BaYbO$_2$ (R$\bar{3}$m) | LDA (remark: the magnetic order is undecided) | total magnetic moment per atom 0.0 Bohr magnetons per atom
CsNaLa$_2$Th$_5$Sb$_8$ (P3m1) | r²SCAN+rVV10 | total magnetic moment per atom 0.0 Bohr magnetons per atom
BaHfTi$_5$O$_3$N$_5$ (I4/mmm) | r2SCAN | mean atomic volume 12 Å3/atom
K2HgSe (Fm-3m) | QSGW | smallest direct gap from quasiparticle self-consistent GW 3.63 eV
(111)-oriented Zr$_2$ON$_2$ surface (Ibca) | r2SCAN | valence band maximum below the vacuum level 5.2 eV
AgSO$_4$ (Pnma) | HSE06 | theoretical E$_g$^dir 1.80 eV
Ba$_{31}$O$_{30}$(OH)Br (I4mm) | r2SCAN | calculated density 5.83 g cm⁻³ | formation energy with respect to competing phases 30 meV/atom | cohesive energy (E$_{coh}$) 5.12 eV per atom
(101)-oriented Sc$_2$B$_3$C surface (Fmmm) | r2SCAN | surface formation energy 2.3 J/m2
YSc$_2$Ge$_6$SbTe$_{12}$ (C2/m) | r²SCAN+rVV10 | compression modulus 37 GPa
MnNb$_3$O$_6$ (P6$_3$22), neutral V$_{\mathrm{O}}$ center | r2SCAN | ΔM$_{tot}$ per vacancy -0.85 μB
GeWO4 (P213) | HSE06 | heat of formation -1.8 eV per atom
LaBeB3O7 (Pc) | HSE06 | mean atomic volume 8 Å3/atom
CsMg$_2$RhSb$_3$O$_{11}$(OH) (P$\bar{1}$), face: (0 0 1) | a learned potential, on slabs that it relaxed and DFT didn't | area-weighted surface energy of the Wulff shape (MLIP-relaxed slabs, no DFT relaxation) 1.03 J/m2 | fractional contribution of the dominant facet family to the Wulff surface area, using MLFF-relaxed rather than DFT-relaxed slabs 29 % | Wulff shape flatness (MLIP-relaxed slabs, no DFT relaxation) 1.06 | Wulff shape elongation (MLIP-relaxed slabs, no DFT relaxation) 1.72 | sphericity of the equilibrium crystal shape from slabs relaxed with a machine-learning potential rather than DFT 0.87 | relative area of the {001} form in the equilibrium morphology (slabs optimised with a machine-learning force field, not by DFT) 0.00 %
CaY(BO$_3$)(CO$_3$) (P2/c) | r2SCAN | calculated density 3.37 g cm⁻³ | formation energy with respect to competing phases 40 meV/atom | cohesive energy (E$_{coh}$) 6.57 eV per atom
Sr$_3$NTe (Pm$\bar{3}$m) | r2SCAN | heat of formation -1.1 eV per atom
BeSiB2 (P42/mmc) | r2SCAN | heat of formation 0.4 eV per atom
GaZr2TaO8 (I-4) | r2SCAN | weighted surface energy of the Wulff shape 1.45 J/m2 | particle flatness (Wulff model) 1.08 | elongation of the equilibrium crystal habit 1 | equilibrium morphology sphericity 0.95 | E$_f$ of a 5 nm nanoparticle -3.071 eV per atom
Ti$_{33}$GeSi$_{14}$ (F222) | r2SCAN | heat of formation -0.6 eV per atom
Na$_8$Si$_7$O$_{18}$ (R$\bar{3}$m) | HSE06 | theoretical band gap E$_g$ 6.5 eV
TlCuS (Cmcm) | r²SCAN+rVV10 | calculated density 6.81 g cm⁻³ | formation energy with respect to competing phases 74 meV/atom | cohesive energy (E$_{coh}$) 3.47 eV per atom
LaNiO$_3$ (P2$_1$/m) | r2SCAN | shear modulus 81 GPa | E-modulus 207 GPa
(10$\bar{1}$2)-oriented Ba$_2$CdMnO$_4$ surface (P3$_1$21) | r²SCAN+U | surface formation energy 0.8 J/m2
Ba$_4$Sr$_5$Mn$_8$TiO$_{27}$ (R3m) | r2SCAN | calculated density 5.48 g cm⁻³
Cu2GeO3 (Cc) | HSE06 | theoretical E$_g$^dir 1.76 eV | theoretical E$_{gap}$ with SO coupling 1.66 eV | calculated density 5.32 g cm⁻³ | formation energy with respect to competing phases 139 meV/atom